DFT results

Within GGA-PBEsol, ruthenium diselenide (RuSe2) (space group Pnnm) (ε_[010] = -2.4%, uniaxial) (remark: doubtful) is found to have a static relative permittivity of 25.5.
Ni4ZnO5 (space group Immm) (-2.25% equibiaxial strain in (001), other strain components zero) was studied in rigid-ion Morse (force field), where its elastic strain energy equals 14.45 meV per atom and its average of the two in-plane principal stresses (tension taken as positive) equals -11.92 GPa.
boron nitride (BN) (space group P-6m2) (under biaxial strain of -2.4% in the (0001) plane) was studied in GFN1-xTB (tight binding), where its lowest q = 0 optical phonon frequency ν_opt (minus sign if imaginary) equals 11.24 cm-1.
In3GaNSb3 (space group Pmm2) was studied in DFT-LDA, where its N(E) within ~0.2 eV of EF equals 0.237 states/eV per atom.
Lu2GaScO6 (space group P-6m2) was studied in MACE-MPA-0+D3(BJ) (machine-learned potential), where its incompressibility equals 166 GPa.
Within PET-MAD-S 1.6 (machine-learned potential), AuScZn2 (space group Fm-3m) is found to have a formation enthalpy of -0.49 eV/atom.
CoAgCu2 (space group P2/m) was studied in PET-OMat-S (machine-learned potential), where its lowest q = 0 optical phonon frequency ν_opt (minus sign if imaginary) equals 77.66 cm-1.
In2Ga2SSe3 (space group P3m1) (under biaxial strain of -0.5% in the (0001) plane) was studied in DFT-LDA, where its elastic strain energy equals 0.408 meV per atom and its average of the two in-plane principal stresses (tension taken as positive) equals -0.524 GPa.
Within GGA-PBE, VNbCSi (space group R3m) (under biaxial strain of -0.5% in the (0001) plane) is found to have a lattice parameter a of 3.027 angstrom, a lattice constant c of 19.55 angstrom, a crystallographic density Dx of 5.907 g cm⁻³, a mean nearest-neighbor separation of 2.224 angstrom, a minimum distance from Si to its nearest neighbors of 2.671 angstrom and a distance from Si to its farthest first-shell neighbor of 3.027 angstrom.
eta2-AlCu (P-1 before relaxation) was studied in DFT-LDA, where its shortest Cu nearest-neighbor distance equals 2.352 angstrom.
orthorhombic chromium vanadate (space group Cmcm) was studied in HSEsol, where its net magnetic moment μ equals 0.50 μB per atom.
YTaBr7Cl (space group P1) was studied in PBE+D3(BJ), where its volume per atom equals 32.1 Å^3/atom.